Computed values

Q: What does HSE give for SmMoO4F (space group #14)?
A: The cell volume per atom is 14.8 A^3/atom.

Task: estimate the r²SCAN result for Ti9C2N4 (space group P-3c1).
Answer: elongation of the Wulff shape 1, Wulff shape flatness 1.003, percentage area of the main crystallographic form in the equilibrium habit 51 %, Wulff-averaged surface energy 2.31 J/m², formation energy ΔEf for a 5 nm crystallite -1.131 eV per atom and sphericity of the Wulff shape 0.96

Task: estimate the r²SCAN result for GaSi3C3N (space group #6).
Answer: mass density 4.03 g/cm^3, decomposition energy ΔEd (compound minus competing phases) 48 meV per atom and energy of cohesion 5.96 eV per atom

Q: What does the study of doping limits (r2SCAN, against HSE06's band edges) give for Mg2Si5N8 (space group #9)?
A: The n-type pinning energy below the CBM is 1.00 eV, the p-type Fermi-level pinning energy above the valence-band maximum is 0.89 eV and the lower of the two doping limits, each measured into the gap from its band edge is 0.89 eV.

Q: What does a constant relaxation time in r2SCAN with spin-orbit coupling give for Cu2GeSe2S (space group #9) (temperature: 300, doping: 20)?
A: The CRTA Seebeck coefficient α at an n-type carrier density of 10²⁰ cm⁻³ and 300 K is -82 μV/K and the Seebeck coefficient at 300 K and a hole concentration of 10²⁰ cm⁻³ in the constant relaxation time approximation is 147 μV/K.

Task: estimate the HSE06 with spin-orbit coupling where it matters, at 300 K result for CuGe12Si16P3 (space group P1) (carriers: electrons).
Answer: conduction-band DOS effective mass from HSE06 0.76 m_0

Q: What does r2SCAN+rVV10 give for the (001) surface of Pb3SnO5 (space group P21)?
A: The E_surf is 0.53 J/m².

Task: estimate the r²SCAN result for the (116) surface of Pt3CuZn4 (space group I4/mmm).
Answer: electron work function 4.70 eV